[transition-state theory on HSE06-D3(BJ)//r2SCAN+rVV10] amorphous Al2O3 with 7.2 OH per nm², trimethylindium adsorbed, 1.11 nm² cell (remark: not checked against measurements; includes a surface proton's move; one patch of a glass that a learned potential made; the slab has a lower form): Arrhenius parameter Ea of molecular desorption at 250 °C = 1.24 eV, log10 of the rate constant for non-dissociative desorption in s⁻¹ at 150 °C = 3.2, log10 of the rate constant for non-dissociative desorption in s⁻¹ at 250 °C = 6.1, log10 of the rate constant for non-dissociative desorption in s⁻¹ at 350 °C = 8.0, log10 of the rate constant for non-dissociative desorption in s⁻¹ at 450 °C = 9.3
[transition-state theory on ωB97M-V//r2SCAN+rVV10] amorphous SiO2 surface with an OH density of 4.1 nm⁻², tetrakis(tert-butoxo)hafnium adsorbed on a full inhibitor layer of trimethoxy(propyl)silane (bound by Si(nPr)(OMe)3 + H* → SiC5H13O2* + CH4O; 2.8 per nm²), less one molecule per cell,, slab cell with a surface area of 1.45 nm² (remark: not checked against measurements; crowded by its periodic images; one patch of a glass that a learned potential made; the slab has a lower form; with estimated vibrations): Arrhenius parameter Ea of molecular desorption at 250 °C = 1.03 eV, log10 of the rate constant for non-dissociative desorption in s⁻¹ at 150 °C = 8.5, log10 of the rate constant for non-dissociative desorption in s⁻¹ at 250 °C = 10.9, log10 of the rate constant for non-dissociative desorption in s⁻¹ at 350 °C = 12.5
[transition-state theory on optB88-vdW//r2SCAN+rVV10] clean (110) facet of W, MoOCl4 adsorbed on a full inhibitor layer of butanal (bound by butanal → C4H7O* + ½ H2; 4.0 per nm²), slab cell with a surface area of 1.48 nm² (remark: not checked against measurements; it binds more strongly between the inhibitors; rates may be too high at low temperature; the adsorbed precursor is ionized, so this holds only at about one per cell; with estimated vibrations): Arrhenius parameter Ea of molecular desorption at 400 °C = 1.19 eV, log10 of the rate constant for non-dissociative desorption in s⁻¹ at 250 °C = 5.1, log10 of the rate constant for non-dissociative desorption in s⁻¹ at 400 °C = 7.7, log10 of the rate constant for non-dissociative desorption in s⁻¹ at 550 °C = 9.3
[transition-state theory on optB88-vdW//r2SCAN+rVV10] clean (110) facet of Mo, MoO2Cl2 adsorbed on a full inhibitor layer of butyl(dimethylamino)dimethylsilane (bound by SiMe2(nBu)(NMe2) → SiC8H20N* + ½ H2; 2.0 per nm²), slab cell with a surface area of 1.54 nm² (remark: not checked against measurements; the adsorbed precursor is ionized, so this holds only at about one per cell; with estimated vibrations): Arrhenius parameter Ea of molecular desorption at 400 °C = 1.06 eV, log10 of the rate constant for non-dissociative desorption in s⁻¹ at 250 °C = 6.2, log10 of the rate constant for non-dissociative desorption in s⁻¹ at 400 °C = 8.5, log10 of the rate constant for non-dissociative desorption in s⁻¹ at 550 °C = 9.9